Computed values

When GeSiO4 (P21) (under uniaxial strain of +0.5% in the [100] direction) is calculated with HSEsol, the theoretical VBM–CBM gap is 6.4 eV.
We ran r²SCAN+rVV10 on V2WTi2C5 (R-3m) and found that its theoretical VBM–CBM gap is 0.0 eV.
When ilmenite-type NbLiO3 is calculated with GLLB-SC, the theoretical VBM–CBM gap is 6.5 eV. As measured, NbLiO3 (trigonal, R3c) has a band gap of 4.2 eV (single crystal).
We ran HSEsol on SbO2 (I41/amd) and found that its theoretical VBM–CBM gap is 0.0 eV. When SbO2 (phase not stated) is measured, the optical gap is 2.95 eV (UV spectroscopy).
We ran revPBE on zinc-blende TiC and found that its theoretical VBM–CBM gap is 0.4 eV.
When Sc2Ge2Se5 (P-3m1) is calculated with HSE03, the theoretical VBM–CBM gap is 1.1 eV.
When ScInO3 (P63/mmc) is calculated with TPSS, the theoretical VBM–CBM gap is 2.5 eV.
When barium strontium niobium oxide (Ba3SrNb2O9) (P-3m1) (strained +4.5% in shear between [1-100] and [11-20]) is calculated with HSE06@PBE, the theoretical VBM–CBM gap is 4.8 eV.